First-principles data

r2SCAN+rVV10 with HSE06 band edges predicts that cubic SnTe(100) on tetragonal Sr2ZnN2(001) has a valence band offset (SnTe relative to Sr2ZnN2) of 0.350 eV and a conduction band offset (SnTe relative to Sr2ZnN2) of -1.02 eV.
r2SCAN+rVV10 with HSE06 band edges predicts that cubic RbMnF3(100) on cubic GaAs(100) has a valence band offset (RbMnF3 relative to GaAs) of -1.52 eV and a conduction band offset (RbMnF3 relative to GaAs) of 2.66 eV.
r2SCAN+rVV10 gives orthorhombic InBr(110) on top of monoclinic ZrO2(11-1) a work per unit area to separate the interface into two free surfaces of 0.640 J m-2, a minimum atom–atom distance between film and substrate of 2.13 angstrom and a dipole-induced potential shift at the interface of 0.389 eV.
r2SCAN+rVV10 gives the MoS2/MoSTe vdW heterojunction an E_bind of 18.2 meV Å⁻², an interfacial distance of 3.68 angstrom and an interface dipole (ID) of 0.158 eV.
r2SCAN+rVV10 gives orthorhombic antiperovskite Sr3SiO(001) on top of cubic Ge(110), lattice match 2 a work per unit area to separate the interface into two free surfaces of 1.82 J m-2, a minimum atom–atom distance between film and substrate of 2.29 angstrom and a dipole-induced potential shift at the interface of -2.49 eV.
r²SCAN gives intermetallic Zr6ZnTl (Pm-3, No. 200) a net spin moment of 0.00 μB/atom.
r2SCAN+rVV10 predicts that cubic TaC(100) on top of tetragonal Ca2ZnN2(001) has a minimum atom–atom distance between film and substrate of 1.98 angstrom and a dipole-induced potential shift at the interface of 2.07 eV.
r2SCAN+rVV10 with HSE06 band edges gives trigonal ZrSe2(0001) on trigonal CaMg2Bi2(0001) a valence band offset (ZrSe2 relative to CaMg2Bi2) of -0.804 eV and a conduction band offset (ZrSe2 relative to CaMg2Bi2) of -0.529 eV.
r2SCAN+rVV10 gives the Cu3Au(111)/GaS monolayer contact an unrelaxed W_sep of 0.513 J m-2, a vertical separation d_z at the interface of 2.60 angstrom, a work function Φ of the contact of 4.89 eV and a shift of the vacuum level caused by the 2D overlayer of -0.775 eV.
r2SCAN+rVV10 with HSE06 band edges predicts that rhombohedral RbTmS2(10-11) on cubic PrN(100) (remark: 4f levels left out) has a valence band offset (RbTmS2 relative to PrN) of -2.31 eV and a conduction band offset (RbTmS2 relative to PrN) of 0.453 eV.
HSE06+SOC predicts that In0.75Ga0.25P/In0.5625Ga0.4375As on InP(110) has a conduction band offset (In0.5625Ga0.4375As relative to In0.75Ga0.25P) of -0.268 eV, a valence band offset (In0.75Ga0.25P relative to In0.5625Ga0.4375As) of -0.386 eV, a calculated energy gap of In0.75Ga0.25P of 1.26 eV and a calculated energy gap of In0.5625Ga0.4375As of 0.608 eV.
r2SCAN+rVV10 gives Pm-3m FeNi3(100) on P4/nmm BaHI(001) a minimum atom–atom distance between film and substrate of 2.74 angstrom and a dipole-induced potential shift at the interface of 1.06 eV.
r2SCAN+rVV10 with HSE06 band edges predicts that the Bi(01-12)/ZrS2 monolayer contact (remark: this method failed a lab check: a barrier's change between two contacts, against spectra) has a Φ_Bn of 0.287 eV and a Φ_Bp of 1.70 eV.
r2SCAN+rVV10 with HSE06 band edges gives tetragonal Ti5Si4(001) on a monoclinic ZrO2(11-1) substrate (remark: this method failed a lab check: a barrier's change between two metals on one substrate) a Φ_Bn of 1.06 eV and a Φ_Bp of 4.14 eV.
r2SCAN+rVV10 gives monoclinic LuNbO4(110) on top of rhombohedral Ba3As2O8(01-12) a work per unit area to separate the interface into two free surfaces of 1.41 J m-2, a minimum atom–atom distance between film and substrate of 2.15 angstrom and a dipole-induced potential shift at the interface of 0.340 eV.
r2SCAN+rVV10 with HSE06 band edges gives C49 ZrSi2(010) on a tetragonal BaZrN2(001) substrate (remark: this method failed a lab check: a barrier's change between two metals on one substrate) a Φ_Bn of 0.883 eV and a Φ_Bp of 1.10 eV.
r2SCAN+rVV10 with HSE06 band edges gives I-42m Cu2CdSnTe4(001) on R3m GeTe(11-20) a valence band offset (Cu2CdSnTe4 relative to GeTe) of 0.105 eV and a conduction band offset (Cu2CdSnTe4 relative to GeTe) of -0.0880 eV.
r2SCAN+rVV10 with HSE06 band edges gives A15 Cr3Si(110) on a skutterudite CoSb3(110) substrate (remark: this method failed a lab check: a barrier's change between two metals on one substrate) a Φ_Bn of 0.655 eV and a Φ_Bp of 0.139 eV.
r2SCAN+rVV10 with HSE06 band edges predicts that fcc Al(111) on a zircon-type TbVO4(100) substrate (remark: this method failed a lab check: a barrier's change between two metals on one substrate; 4f levels left out) has a Φ_Bn of 0.361 eV and a Φ_Bp of 4.09 eV.
r2SCAN+rVV10 with HSE06 band edges predicts that Fm-3m SrO(100) on I-4 Cu2ZnSnS4(100) has a valence band offset (SrO relative to Cu2ZnSnS4) of -1.78 eV and a conduction band offset (SrO relative to Cu2ZnSnS4) of 1.67 eV.
r2SCAN+rVV10 with HSE06 band edges gives the TiN(001)/In2O3(01−12) (corundum type) interface a Φ_Bn of -0.776 eV.
r2SCAN+rVV10 predicts that α-Ga(111) on top of phase III KNO3(11-20) has a minimum atom–atom distance between film and substrate of 2.07 angstrom and a dipole-induced potential shift at the interface of 1.13 eV.
r2SCAN+rVV10 predicts that cubic LaRh2(110) on top of fcc Cu(110), lattice match 4 has a work per unit area to separate the interface into two free surfaces of 3.19 J m-2, a minimum atom–atom distance between film and substrate of 2.41 angstrom and a contact potential difference V_CPD of -0.668 eV.
r2SCAN+rVV10 gives fcc Th(110) on top of cubic Ir3Ge7(110) a work per unit area to separate the interface into two free surfaces of 3.22 J m-2, a minimum atom–atom distance between film and substrate of 2.79 angstrom and a contact potential difference V_CPD of -1.60 eV.
r2SCAN+rVV10 predicts that the (101) surface of chalcopyrite BeSiAs2 (I-42d) has a specific surface energy of 1.22 J m-2.
HSE06 gives the hafnium tin oxide Hf3SnO8 (P-1, No. 2) a calculated E_g (direct) of 5.05 eV and a calculated electronic band gap E_g with SOC included of 5.05 eV.
r2SCAN+rVV10 predicts that Pm-3m RbAu(110) on I23 Bi12GeO20(110) has a work per unit area to separate the interface into two free surfaces of 0.995 J m-2, a minimum atom–atom distance between film and substrate of 2.62 angstrom and a dipole-induced potential shift at the interface of -1.39 eV.
r2SCAN+rVV10 gives the titanium telluride TiTe5 (Cmcm, No. 63) a net spin moment of 0.00 μB/atom.
r²SCAN gives amorphous SiO2/HfO2 with an oxide layer of 50% Sc and 50% Tl (remark: a learned potential made the glass) a change in threshold voltage of -0.686 V, a Δt (thickness added to the stack) of 2.38 angstrom and an energy per cation relative to the crystalline oxide of -0.179 eV.
r2SCAN+rVV10 with HSE06 band edges gives δ-ZnCl2(010) on cubic Si(100) a valence band offset (ZnCl2 relative to Si) of -3.46 eV and a conduction band offset (ZnCl2 relative to Si) of 0.992 eV.
HSE06+SOC gives the Ga0.75In0.25Sb/Ga0.9375Al0.0625Sb interface, (001) orientation, at the in-plane lattice constant of In0.125Al0.875Sb a conduction band offset (Ga0.9375Al0.0625Sb relative to Ga0.75In0.25Sb) of 0.109 eV, a valence band offset (Ga0.75In0.25Sb relative to Ga0.9375Al0.0625Sb) of -0.00616 eV, a calculated energy gap of Ga0.75In0.25Sb of 0.323 eV and a calculated energy gap of Ga0.9375Al0.0625Sb of 0.426 eV.
r2SCAN+rVV10 gives 2L-Na2Hf(OH)6 (remark: this method failed a lab check: normal stiffness) a k_n of 150 GPa/nm.